DFT results

the asymmetric 43.2° grain boundary (5 -8 4)/(-10 -2 1) (Σ35) in fcc Al was studied in r2SCAN meta-GGA (remark: a lower structure may exist), where its excess volume per area, ΔV/A equals 0.41 Å and its shortest aluminum-aluminum distance equals 2.58 Å.
Within r2SCAN meta-GGA, the intrinsic stacking fault on (1 1 1) with displacement vector 1/6[1 1 -2] in fcc Cu is found to have an excess volume per area, ΔV/A of 0.01 Å and a shortest copper-copper distance of 2.53 Å.
Within r2SCAN meta-GGA, the asymmetrical (0 0 1)/(-2 2 1) tilt grain boundary formed by a 70.5° relative rotation around [110] in the CsCl-type phase of RuAl (remark: without spin, though a magnetic state lies lower) is found to have an excess volume per area, ΔV/A of 0.32 Å, a shortest aluminum-aluminum distance of 2.57 Å, a smallest distance between an aluminum atom and any ruthenium atom of 2.42 Å and a shortest ruthenium-ruthenium distance of 2.33 Å.
Within r2SCAN meta-GGA, the asymmetric 46.4° grain boundary (12 -11 5)/(16 -3 -5) (Σ29) in bcc Mo is found to have an excess volume per area, ΔV/A of 0.23 Å and a shortest molybdenum-molybdenum distance of 2.42 Å.